HexSH adsorbed on TiN(111), with a full layer of O in the places of the next N, coverage 0.68 per nm², intact by r2SCAN+rVV10 (remark: an idealized termination) => shortest bond from adsorbate S to surface Ti 2.67 Å, largest change in S-C bond length on adsorption 0.014 Å